Computed values

[PBEsol] ordered Cd0.4Zn0.6S0.6Se0.4 in R3m, no. 160 (remark: doubtful): average high-frequency dielectric constant = 6.869, κ_l,avg (300 K) = 5.102 W m-1 K-1, phonon thermal conductivity perpendicular to the c-axis at 300 K = 5.747 W m-1 K-1, c-axis lattice thermal conductivity at 300 K = 3.813 W m-1 K-1, orientation-averaged phonon thermal conductivity at 300 K for isotopically pure material = 5.221 W m-1 K-1, direction-averaged n(0) = 2.621
[HSE06] MgAg2SnTe4 in I-4, no. 82: calculated band gap = 1.13 eV
[SCAN] LaNiCuSi in P-6m2: average DOS within approximately ±0.2 eV of the Fermi level = 0.707 states/eV per atom
[r²SCAN+D3(BJ)-ATM] Li2InAlS4 in I-42m: harmonic average of the effective mass of holes over crystal directions = 1.358 m_0
[B3PW91] ScWN3 in P21/m, no. 11, at the lattice parameters of YWN3: calculated minimum vertical band gap = 2.743 eV
[HSE06] LaNi2As2 in I4/mmm, +1.5% biaxial strain in the (001) plane (remark: without LO-TO splitting): highest phonon wavenumber at q = 0 (without LO–TO splitting) = 226 1/cm
[HSE06] zinc-blende MgSe in F-43m, +2.4% biaxial strain in the (111) plane: calculated minimum vertical band gap = 3.311 eV [lab value: unstrained MgSe (zincblende, F-43m): band gap 4.0 eV]
[HSE06+D3(BJ)] Hf2ZrTe3S2Se in Cm, no. 8: calculated band gap = 0.00 eV
[mBEEF] Ba2Ca2SbTe2Cl in I4/mmm, no. 139: volume = 38.6 Å³ per atom
[PBEsol] ScFeB2O6 in R-3 (remark: not the ground state): m_e* = 2.86 m_0
[PBEsol] SrZrPb2O7 in C2: lowest q = 0 optical phonon frequency ν_opt (minus sign if imaginary) = 61.45 1/cm
[B1WC] Mg2SiGeBi4 in I-4, on the lattice of Mg2SiGeSb4: calculated minimum vertical band gap = 0.147 eV
[PBEsol] LiTaIrAl in F-43m, +4.5% biaxial strain in the (001) plane: calculated minimum vertical band gap = 1.001 eV
[MS-PBEl] YSc2N in R-3m, no. 166: calculated band gap = 0.00 eV
[PET-OMat-S (machine-learned potential)] Zr2PdSi2 in Immm: Hill-averaged shear modulus G_H = 86.11 GPa, Young's modulus (Voigt–Reuss–Hill average) = 214.5 GPa, Voigt-Reuss-Hill Poisson ratio ν_VRH = 0.246, isotropic aggregate V_P = 6.184 km s⁻¹, transverse elastic wave velocity in the polycrystal = 3.591 km s⁻¹, Debye temperature from elastic constants = 459.9 K
[r²SCAN] ordered NaIn2I0.5Cl2.5 in C2/m, no. 12 (remark: doubtful: the cell and its end members may not have kept one structure): E_mix (ref. NaIn2I3 and NaIn2Cl3, both Immm) = 4.898 meV atom⁻¹
[PBEsol] NaGaSi in P4/nmm, no. 129 (remark: doubtful): average DOS within approximately ±0.2 eV of the Fermi level = 0.128 states/eV per atom
[HSE06] ordered BeHg0.5Zn0.5Se2 in P3m1, no. 156: calculated minimum vertical band gap = 1.475 eV
[HSE12s] ZrIrRhIn in I-4m2, no. 119: volume = 16.7 Å³ per atom
[PET-OMAD-S (machine-learned potential)] wurtzite beryllium monoxide, uniaxial strain ∥ [0001]: -1.5%: E_strained − E_unstrained = 2.202 meV atom⁻¹, uniaxial stress (tension positive) = -6.777 GPa
[HISS] Zr3NbGa2N2 in P3m1, no. 156: average DOS within approximately ±0.2 eV of the Fermi level = 0.367 states/eV per atom
[PBEsol] Zr4AlAsN2 in P-6m2, no. 187: heat of formation = -1.34 eV per atom
[WC] Ca3PBr3 in Pm-3m, no. 221, under uniaxial strain of -1.5% in the [001] direction, other dimensions fixed: E_strained − E_unstrained = 1.979 meV atom⁻¹, uniaxial stress (tension positive) = -1.573 GPa
[r²SCAN] ordered In0.5Ga0.5As in P3m1, no. 156: volume = 25.6 Å³ per atom